Computed values

[Cd(C$_2$H$_8$N$_2$)(OH)(H$_2$O)$_3$]+ in aqueous media (octahedral, singlet, ligand bound by 2 amine N; ligand, in any protonation state: ethylenediamine) was studied in B3LYP-D4/C-PCM with 12 explicit outer waters, where its average distance from cadmium to the coordinated amino nitrogen equals 2.343 Å, its average Cd–O distance to the hydroxo ligands equals 2.240 Å, its mean Cd–O(water) bond distance equals 2.462 Å, its H-bond count with outer waters (solute as donor) equals 8 and its hydrogen-bond number N$_{HB}$ (donor: outer waters, acceptor: solute) equals 5.